DFT results

r2SCAN run on Ti5VSb2 (P-4m2) finished: largest local moment = 1.70 μ_B, saturation magnetization = 0.00 T, magnitude of the spin polarization at the Fermi level = 0.0 %, energy gain of the FM state over the most stable alternative spin configuration = -18 meV per magnetic atom
r2SCAN+U run on Co2P2O7 (C2/m) finished: mass density = 4.07 g/cm³
r2SCAN run on K2CoP2 (Cmcm) (remark: the magnetic order is undecided) finished: magnetic moment per atom = 0.20 μB per atom
r2SCAN run on OsTa3 (Pm-3n), Cu interstitial defect finished: E_b of one added Cu atom = -3.62 eV, volume change on inserting one Cu atom = 16.5 Å³, difference in total cell magnetic moment (with minus without one interstitial Cu atom) = 0.00 μ_B
PBE run on ordered Sc2Ga0.5Al0.5 (P-6m2) finished: average volume per atom = 21.0 Å^3/atom
r2SCAN+U run on CrLi3F6 (P-31m) finished: computed minimum direct band gap = 4.46 eV
r2SCAN+D4 run on GaLiAsCl7 (P63mc) finished: average volume per atom = 28.0 Å^3/atom
r2SCAN+rVV10 run on CuKTe2 (I-4m2) finished: magnetic moment per atom = 0.00 μB per atom
r2SCAN+U+rVV10 run on Tl2NiMnCl6 (P4/mmm) finished: mass density = 5.19 g/cm³, energy above the convex hull of competing phases = 24 meV/atom
r2SCAN+U run on Rb2FeO3 (C2/m) finished: computed band-gap energy = 1.17 eV
r2SCAN run on Pt4Sc5Li3Si4 (P-43m) finished: largest local moment = 0.70 μ_B, saturation magnetization = 0.10 T, magnitude of the spin polarization at the Fermi level = 98 %, energy gain of the FM state over the most stable alternative spin configuration = 3 meV per magnetic atom
r2SCAN run on Ca2ZnWO6 (P21/c) finished: K_0 = 156 GPa